{"compound": "4H-carborundum", "system": "Rh at an interstitial site, 4H polytype, charge 0, spin 1/2, about C1 symmetry, nucleus: Si with 4 C at 1.78 to 1.89 Å, 5.3 Å from the atom with the most spin", "method": "HSE06", "remark": "the isotropic part lacks core polarization", "²⁹Si isotropic hyperfine coupling constant [MHz]": -19.2, "²⁹Si anisotropic HFCC A_aniso (A∥ = A_iso + 2A_aniso) [MHz]": -2.55}
{"compound": "c-elemental silicon", "system": "Sb at a substitutional site paired with Se at a substitutional site, charge 0, spin 1/2, about C3v symmetry, nucleus: Si with 3 Si at 2.33 to 2.34 Å and 1 Se at 2.42 Å, with the most spin, mean of 3 alike", "method": "HSE06", "remark": "probably depends on the cell's size; the isotropic part lacks core polarization", "²⁹Si isotropic hyperfine coupling constant [MHz]": -22.2, "²⁹Si anisotropic HFCC A_aniso (A∥ = A_iso + 2A_aniso) [MHz]": -11.0}